a-In₂O₃, O atom (neighbours In at 2.10 Å (which has 5 O), In at 2.15 Å (6 O), In at 2.23 Å (6 O); 1.64 Å from the defect) at an O vacancy holding one H (charge +1; as H on metal; the missing O was bonded to 4 In; nearest metals In at 2.3 Å, In at 2.4 Å, In at 2.5 Å, In at 2.5 Å and In at 3.0 Å) by HSE06 ΔSCF on r2SCAN geometries (remark: not checked against measurements; a learned potential made the glass; without the cell's charged background, about 0.2 eV higher per unit of positive charge) => XPS chemical shift ΔE_b of the O 1s level relative to its mean in the defect-free film -0.19 eV